First-principles data

Crystal; Symmetry; Case; Theory; Result
RuWN2; P3m1; (11-20) surface, 8.5 Å film; DFT-LDA; work function φ 4.9 eV
alpha-quartz GeO2(0001) surface; -; 9.4-Å-thick slab; DFT-LDA; CBM depth below vacuum 5.4 eV
trigonal HfTi2NbN4; P3m1; Zr_Ti (site 1 of 2), 1 out of 8; DFT (PBE); "cell parameter a 3.024 Å; c 10.70 Å; average of the 6 shortest interatomic distances from the doping site 2.223 Å; relative variation of the volume per atom 1.583 %"
tetragonal PtNiSi2(110) surface; P4mm; 6.9-Å-thick slab; DFT (PBEsol); work function φ 5.0 eV